Simulation summary

r2SCAN shifted to the HSE06 gap run on Cs3KAu4 (Pmmm) finished: refractive index at 589 nm for light polarized along a = 3.06, refractive index n along [010] at λ = 589 nm = 3.07, n (E ∥ c, λ = 589 nm) = 3.07
r2SCAN shifted to the HSE06 gap + SOC run on Bi2ZrO5 (Pnma) finished: refractive index at 589 nm for light polarized along a = 2.86, refractive index n along [010] at λ = 589 nm = 2.88, n (E ∥ c, λ = 589 nm) = 2.64
r2SCAN shifted to the HSE06 gap run on La2Ga4O9 (Pbam) finished: refractive index at 589 nm for light polarized along a = 1.96, refractive index n along [010] at λ = 589 nm = 1.95, n (E ∥ c, λ = 589 nm) = 1.91
r2SCAN+U shifted to the HSE06 gap run on Co3TiO8 (P6_3mc) finished: no(589 nm) = 3.19, n (E ∥ c, λ = 589 nm) = 3.00
r2SCAN+rVV10 shifted to the HSE06 gap run on Ba2TiSe4 (Pnma) finished: refractive index at 589 nm for light polarized along a = 2.80, refractive index n along [010] at λ = 589 nm = 2.87, n (E ∥ c, λ = 589 nm) = 2.74
r2SCAN shifted to the HSE06 gap run on ZnBeS2 (P-4m2) finished: no(589 nm) = 2.33, n (E ∥ c, λ = 589 nm) = 2.36
r2SCAN+rVV10 shifted to the HSE06 gap run on Li2Sn(BO3)2 (P-3) finished: no(589 nm) = 1.71, n (E ∥ c, λ = 589 nm) = 1.64
r2SCAN+rVV10 shifted to the HSE06 gap run on C12H22Br2 (C2/c) finished: refractive index n along [010] at λ = 589 nm = 1.68, n at 589 nm along the indicatrix axis 18° from the crystallographic c axis = 1.71, principal refractive index at 589 nm (22° from a) = 1.99
r2SCAN shifted to the HSE06 gap run on CeMgS3 (P21/m) finished: n at 589 nm along the indicatrix axis 11° from the crystallographic c axis = 2.93, refractive index n along [010] at λ = 589 nm = 3.41, principal refractive index at 589 nm (17° from a) = 3.25
r2SCAN shifted to the HSE06 gap + SOC run on BiSc(BO3)2 (R-3) finished: no(589 nm) = 2.10, n (E ∥ c, λ = 589 nm) = 2.02
r2SCAN+rVV10 shifted to the HSE06 gap run on zircosulfate (Zr(SO4)2·4H2O) finished: refractive index at 589 nm for light polarized along a = 1.64, refractive index n along [010] at λ = 589 nm = 1.69, n (E ∥ c, λ = 589 nm) = 1.69 [experiment: refractive index 1.646 (zircosulfate, orthorhombic, at 589 nm)]
r2SCAN+rVV10 shifted to the HSE06 gap run on CH3KN2O (Pbca) finished: refractive index at 589 nm for light polarized along a = 1.65, refractive index n along [010] at λ = 589 nm = 1.59, n (E ∥ c, λ = 589 nm) = 1.67
r2SCAN+rVV10 shifted to the HSE06 gap run on Ta2VS6 (Cm) finished: refractive index at 589 nm normal to the ab plane = 2.68, refractive index at 589 nm in a direction 31° from the b axis = 3.08, principal refractive index at 589 nm (31° from a) = 3.31
r2SCAN shifted to the HSE06 gap run on ZnSnTeO6 (P-31c) finished: no(589 nm) = 2.00, n (E ∥ c, λ = 589 nm) = 1.94
r2SCAN+rVV10 shifted to the HSE06 gap run on Tl2MgBrCl3 (Immm) finished: refractive index at 589 nm for light polarized along a = 2.00, refractive index n along [010] at λ = 589 nm = 1.97, n (E ∥ c, λ = 589 nm) = 2.03
r2SCAN shifted to the HSE06 gap run on CsTlSc2S4 (P-6m2) finished: no(589 nm) = 2.68, n (E ∥ c, λ = 589 nm) = 2.69
r2SCAN+rVV10 shifted to the HSE06 gap run on C13H14N2O4 (P2_1) finished: n at 589 nm along the indicatrix axis 15° from the crystallographic c axis = 1.57, principal refractive index at 589 nm (28° from a) = 1.83, refractive index n along [010] at λ = 589 nm = 1.93
r2SCAN shifted to the HSE06 gap run on K2VS2F (P-3m1) finished: no(589 nm) = 3.46, n (E ∥ c, λ = 589 nm) = 2.05
r2SCAN+rVV10 shifted to the HSE06 gap run on SrCa2US6 (R3) finished: no(589 nm) = 2.53, n (E ∥ c, λ = 589 nm) = 2.56
r2SCAN+rVV10 shifted to the HSE06 gap run on C4H16CaCl2N8O4 (P2_1/c) finished: refractive index at 589 nm normal to the ab plane = 1.58, refractive index at 589 nm for light polarized along a = 1.63, refractive index n along [010] at λ = 589 nm = 1.66
r2SCAN shifted to the HSE06 gap run on YOF (Fddd) finished: refractive index at 589 nm for light polarized along a = 1.71, refractive index n along [010] at λ = 589 nm = 1.74, n (E ∥ c, λ = 589 nm) = 1.75 [experiment: YOF (orthorhombic): refractive index 1.76 (at 589 nm)]
r2SCAN+rVV10 shifted to the HSE06 gap run on C6H5Cl2NaO4S (P2_1/c) finished: principal refractive index at 589 nm (37° from a) = 1.64, refractive index n along [010] at λ = 589 nm = 1.74, n at 589 nm along the indicatrix axis 53° from the crystallographic c axis = 1.87
r2SCAN+rVV10 shifted to the HSE06 gap run on NbP2NCl12 (C2/c) finished: refractive index at 589 nm normal to the bc plane = 1.95, refractive index n along [010] at λ = 589 nm = 1.98, n (E ∥ c, λ = 589 nm) = 1.99
r2SCAN shifted to the HSE06 gap + SOC run on CaBi2O(PO4)2 (Pnma) finished: refractive index at 589 nm for light polarized along a = 2.06, refractive index n along [010] at λ = 589 nm = 2.05, n (E ∥ c, λ = 589 nm) = 1.95
r2SCAN+U shifted to the HSE06 gap run on CsUF6 (R-3) finished: no(589 nm) = 1.55, n (E ∥ c, λ = 589 nm) = 1.57
r2SCAN+U shifted to the HSE06 gap run on CuNiGe2O6 (C2/c) finished: principal refractive index at 589 nm (34° from a) = 1.87, refractive index n along [010] at λ = 589 nm = 1.88, n at 589 nm along the indicatrix axis 47° from the crystallographic c axis = 1.93
r2SCAN+rVV10 shifted to the HSE06 gap run on Rb4ClF3 (Cmmm) finished: refractive index at 589 nm for light polarized along a = 1.50, refractive index n along [010] at λ = 589 nm = 1.49, n (E ∥ c, λ = 589 nm) = 1.49
r2SCAN+rVV10 shifted to the HSE06 gap run on C15H15F2NO3 (P-1) finished: n at 589 nm along the indicatrix axis 11° from the crystallographic c axis = 1.51, principal refractive index at 589 nm (26° from a) = 1.79, refractive index at 589 nm in a direction 23° from the b axis = 1.90
r2SCAN shifted to the HSE06 gap run on Li2SeO4·H2O (P21) finished: principal refractive index at 589 nm (51° from a) = 1.56, n at 589 nm along the indicatrix axis 34° from the crystallographic c axis = 1.58, refractive index n along [010] at λ = 589 nm = 1.59
r2SCAN+rVV10 shifted to the HSE06 gap run on CaSnSiS4 (P2_1/m) finished: principal refractive index at 589 nm (18° from a) = 2.60, refractive index n along [010] at λ = 589 nm = 2.76, n at 589 nm along the indicatrix axis 36° from the crystallographic c axis = 2.82
r2SCAN+rVV10 shifted to the HSE06 gap run on C6H4HgN4S2 (C2/c) finished: principal refractive index at 589 nm (11° from a) = 1.83, refractive index n along [010] at λ = 589 nm = 2.00, n at 589 nm along the indicatrix axis 18° from the crystallographic c axis = 2.15
r2SCAN+rVV10 shifted to the HSE06 gap run on Ba6AsP3 (R3) finished: no(589 nm) = 3.21, n (E ∥ c, λ = 589 nm) = 4.04